First-principles data

compound  symmetry  case  theory  remark  computed minimum vertical band gap [eV]  experimental value
SrAuBi  P63mc  -  HSEsol+SOC  doubtful: the k-points may have missed a band edge, or a crossing of bands  0.418  -
(100)-oriented orthorhombic Cu₂ZnO₃ surface  Pmmn  7.8 Å film  DFT (PBEsol)  -  0.291  -
(001)-oriented monoclinic CdGa₂SnO₆ surface  C2/c  11.1 Å film  DFT (PBEsol)  -  0.780  -
(112̄0)-oriented trigonal barium metatantalate surface  P3̄1m  8.0 Å film  hybrid DFT (HSE06)  -  5.519  bulk BaTa2O6 (tetragonal, P4/mbm): band gap = 3.8 eV